r2SCAN+rVV10 run on Si(100)-(2×1):H, one H per surface dimer atom, reaction Si-H* + Sb(NMe2)3 → Si-Sb(NMe2)2* + HNMe2 (ligand exchange on a hydrogen-ended surface), 1.18 nm² supercell (remark: not checked against measurements; includes a rearrangement after desorption) finished: energy of desorption of the gaseous product = -0.11 eV
HSE06 on r2SCAN geometries run on amorphous In-Ga oxide (In:Ga = 1:2), In atom (bonded to 5 O; to 6 O without the defect; 3.85 Å from the defect) at interstitial H (charge -1; as H on metal; nearest metals Ga at 1.5 Å, Ga at 1.9 Å, Ga at 2.8 Å, In at 3.0 Å and Ga at 3.1 Å) (remark: such values missed their lab check, which had only other elements; a learned potential made the glass; usually not the lowest form at this charge) finished: QCC C_Q for In-115 = -285 MHz
HSE06 ΔSCF on r2SCAN geometries run on amorphous Ga-Zn-O with Ga:Zn = 5:1, O atom (neighbours Ga at 1.87 Å (which has 4 O), Ga at 1.88 Å (4 O), Ga at 1.91 Å (3 O); 2.73 Å from the defect) at interstitial H (charge -1; as H on metal; nearest metals Ga at 1.6 Å, Zn at 2.2 Å, Zn at 2.8 Å, Ga at 2.9 Å and Ga at 3.0 Å) (remark: not checked against measurements; a learned potential made the glass; usually not the lowest form at this charge; without the cell's charged background, about 0.2 eV higher per unit of positive charge) finished: O 1s chemical shift in binding energy, referenced to the average of all O sites in the defect-free film = 0.76 eV
DFT-r2SCAN run on NbSi2 (niobium disilicide) (P6222), phosphorus trapped by the silicon vacancy, P adjacent to 5 Nb and 7 Si (remark: not checked against measurements) finished: interstitial P–vacancy binding energy without zero-point correction (positive = attractive) = 5.55 eV, E_bind(P_i–vacancy) incl. ZPE (attraction positive) = 5.56 eV
rev-vdW-DF2//r2SCAN+rVV10 run on bare (101) surface of anatase TiO2, reaction Ta(NMe2)5 → Ta(NMe2)4* + NMe2* (dissociative adsorption), 1.16 nm² supercell (remark: r2SCAN+rVV10 missed its lab check on barriers; a lower path may exist; crowded by its periodic images) finished: E_a (relative to the adsorbed state) = 0.67 eV, apparent barrier referenced to separated reactants = -0.38 eV, reverse barrier = 0.92 eV, energetic span δE, max(E_j − E_i) with state j after state i = 0.67 eV
r2SCAN-D4//ωB97X-D3(BJ) run on gas-phase Hf(N(CH3)2)4 + N2H4 → Hf(N(CH3)2)3(NH2NH) + HN(CH3)2 (remark: the same calculation in ωB97M-V missed its lab check on activation energies; the saddle lies below the separated products) finished: 298 K activation enthalpy for the singlet channel measured from the separated-reactant asymptote = -31.2 kJ mol⁻¹
DFT-r2SCAN run on N on O's site with added H near the interface of amorphous Al2O3 on amorphous InGaZnO4, 6.6 Å into the amorphous InGaZnO4 from interface 2 (remark: one site in one model; includes a wider rearrangement of the stack; its depth differs with its charge; not checked against measurements) finished: energy released on binding a free H atom, with the defect in charge state +1 both before and after = 4.12 eV
r2SCAN+rVV10 run on single Ca atom on freestanding monolayer 1H-WS2 with an O_S substitutional defect in the upper face, adsorbed from below finished: Bader effective charge of Ca, positive for electron loss = 1.05 e, shortest Ca-S distance = 2.77 Å
r2SCAN+rVV10 run on a shorted capacitor of polar (Pca21) Hf0.5Zr0.5O2 (001) between O-ended IrO2(100) electrodes, 8 cation planes thick, ordered alloy, rutile IrO2 strained to fit the film, abrupt single-domain model, polarization counted from cubic fluorite, with 1 O removed for each outermost cation at its top interface, polarized toward the top interface, at the interface that the polarization points away from (remark: not checked against measurements; some inner layers became tetragonal or distorted; an electrode reconstructed; the film reconstructed here) finished: areal density of O(film)–Ir(electrode) contacts = 7.6 per nm², min. contact length (film O to electrode Ir) = 1.88 Å, mean separation of film O and electrode Ir atoms in contact across the interface = 1.96 Å, areal density of Zr(film)–O(electrode) contacts = 5.0 per nm², min. contact length (film Zr to electrode O) = 2.12 Å, mean separation of film Zr and electrode O atoms in contact across the interface = 2.36 Å
r2SCAN+rVV10 run on a-SiO2 surface at a coverage of 4.1 OH/nm², loss peak (mostly the O-H stretch of OH bonded to Hf; the higher in wavenumber of 2 such) in the infrared difference spectrum (after less before, reacting groups only, field normal to the surface, 20 cm-1 line width) of the step O-H* + O-Hf(OH)3* → (O)2Hf(OH)2* + H2O (earlier: HfCl4 binds at O-H and loses Cl as HCl, then H2O replaces the grafted group's Cl with OH, releasing HCl (three times)), 1.5 nm² surface cell (remark: such values missed their lab check in r2SCAN+rVV10; one small patch, and a learned potential made the glass; the product may have lower forms) finished: band position (harmonic approximation) = 3943 cm-1
HSE06+D3(BJ) run on V_O–F complex near the a-SiO2/1L-MoS2 interface, at a depth of 1.8 Å in amorphous SiO2 from interface 1 (remark: one site in one model; includes a wider rearrangement of the stack; not checked against measurements) finished: energy released on binding a free F atom, with the defect in charge state +1 both before and after = 6.88 eV, energy released on binding a free F atom, with the defect in charge state 0 both before and after = 4.81 eV, E_b (>0 bound, free F atom reference) with E_F at the VBM of ML MoS2 = 5.46 eV, binding energy (positive if bound) relative to a free F atom, Fermi level at mid-gap of monolayer MoS2 = 5.44 eV, binding energy relative to a free F atom, positive if bound, Fermi level at the conduction-band bottom of 1L MoS2 = 4.81 eV
rev-vdW-DF2 run on the transition state for diffusion of H into the Al-terminated Al3Ta(110) surface, 1.4 H atoms/nm², between its most stable site up to 2.15 Å deep and that 2.15 to 5 Å deep finished: z(H) − z(top atoms of clean surface) = -1.68 Å, shortest H–Al distance = 1.78 Å, shortest H–Ta distance = 1.86 Å, AIM atomic charge q_H = -1.04 e
harmonic transition-state theory on r2SCAN+rVV10//rev-vdW-DF2 run on SiH2I2* → SiH2I* + I* on CoSi(100) (Co/Si-terminated) with 2.6 nm⁻² of preadsorbed acetylacetonate, 1.56 nm² cell, acac: acetylacetonate (remark: the same calculation in rev-vdW-DF2 missed its lab check on clean surfaces' barriers; it may split as it lands; the slab's lower magnetic state isn't used) finished: base-10 logarithm of the forward reaction rate constant in s⁻¹ at 200 °C = 9.6, base-10 logarithm of the forward reaction rate constant in s⁻¹ at 300 °C = 10.2, base-10 logarithm of the forward reaction rate constant in s⁻¹ at 400 °C = 10.6
RPBE//rev-vdW-DF2 run on elementary step SiH2I2* → SiH2I* + I* on the I-precovered (5.9 per nm²) Si-terminated Mo3Si(110) surface, supercell area of 1.35 nm² (remark: only an estimate, as no saddle converged; it binds differently on the clean surface) finished: transition-state energy relative to that on the clean surface, both referenced to the gas phase = 3.59 eV
PBEsol on r2SCAN+rVV10 geometries run on shorted MIM capacitor with a wurtzite Al0.67Sc0.33N(0001) dielectric and Pt(111) electrodes, 8 cation planes thick, ordered alloy with zigzag chains of the rarer cation, fcc Pt strained to fit the film, single domain, with In in place of all the outermost cations at its top interface (remark: not checked against measurements; an interface reacted) finished: net energy change on reversing the polarization from down to up = -1.50 J/m²
DFT-r2SCAN run on near-interface H interstitial at SiO2 on GaN(1-100), 1.3 Å into the GaN from interface 2, bonded to 1 N at charge +1, bonded to 3 Ga at charge -1, Fermi level at the VBM of GaN, against H2 molecules (remark: one site in one model; its depth differs with its charge; not checked against measurements) finished: formation energy of the -1 charge state = 4.33 eV
B3LYP-D4/C-PCM run on the aqueous cleavage of the Si-C bond of Si(OH)2F-CH2SiH3 (a cluster model of SiC or SiCO) by two HF, 3 further explicit waters, etchant at 1 mol/L, its parts already together, associative path (remark: this method missed its lab check; B3LYP-D4 and ωB97M-V disagree, so the saddle may be misplaced) finished: Gibbs free energy increase at 25 °C between the two points that define the ωB97M-V barrier = 173.7 kJ mol⁻¹
r2SCAN on r2SCAN+rVV10 geometries run on MoS2 (2H polytype, P63/mmc) containing 7.7×10²⁰ Ge atoms per cm³ on 2.08% of its S lattice sites, periodically doped bulk layered solid, neutral dopants, cell held at the pristine r2SCAN+rVV10 size and shape, no spin-orbit interaction (remark: not checked against measurements; one dopant per cell can't show mixed charge states) finished: host-band free-carrier count per dopant = 0.00
TASK run on HfSiO4/Si(001) interface with a nearby oxygen vacancy, in amorphous HfSiO4, 2.7 Å from interface 1 (HfSiO4 on the top Si(001) surface), site bonded to 2 Hf and 1 Si (remark: one site in one model; a metastable level in HSE06; includes a wider rearrangement of the stack; the same calculation in HSE06 missed its lab check) finished: energy of the +1/0 charge transition level above the valence-band maximum of silicon = 0.42 eV
DD-PBE0 on HSE06 geometries run on zircon-type ZrSiO4, F incorporated on the O sublattice adjacent to a H interstitial defect, charge -1, spin 1/2, about C1 symmetry, nucleus: F with 1 Si at 1.96 Å, 1 H at 2.03 Å and 2 Zr at 2.25 to 2.30 Å, part of the defect, 2.3 Å from the atom with the most spin finished: a_iso(¹⁹F) = 8.67 MHz, ¹⁹F dipolar hyperfine coupling T (A∥ = A_iso + 2T) = 12.5 MHz, spin-up minus spin-down electron count in the atom's Voronoi cell = 0.022 electrons
DFT-PBEsol run on (0001)-oriented β-Si3N4 with 6.0 NH2 and 6.0 NH surface species per nm², band of the symmetric N-H stretch of weakly hydrogen-bonded NH2 bonded to Si (one mode per cell) at the reacting site after the step N-H* + Si(nPr)(OMe)3 → N-Si(nPr)(OMe)2* + MeOH, 1.5 nm² surface cell (remark: such values missed their lab check in r2SCAN+rVV10; the product may have lower forms) finished: band position (harmonic approximation) = 3390 cm-1
r2SCAN+rVV10 run on bare Si0.5Ge0.5(100), with buckled dimers (p(2×2)), surface Si atom (bonded to Si and 2 Ge, and to O of the adsorbate; 0.6 Å below the adsorbate-free surface's top heavy atom) beside intact adsorbed O2, coverage 0.82 per nm² (remark: one random arrangement of the alloy; at best metastable, as a reacted form is lower) finished: d(Si–Si) = 2.36 Å, d_min(Si–Ge) = 2.36 Å, longest Si–Ge bond length = 2.41 Å, silicon–oxygen bond distance to the adsorbate = 1.71 Å
r2SCAN with semicore states run on amorphous In-Zn-O with In:Zn = 1:3, O atom (bonded to 2 In and 2 Zn at 1.98 to 2.22 Å), quenched, defect-free, sample ID 5 (remark: such values missed their lab check; a learned potential made the glass) finished: C_Q(¹⁷O) = -1.70 MHz
DD-RSH-CAM run on wurtzite BeO (P63mc), Cd on Be's site (remark: a charge may not be stable) finished: emission bandwidth at room temperature for hole capture by a center of charge -1 = 0.87 eV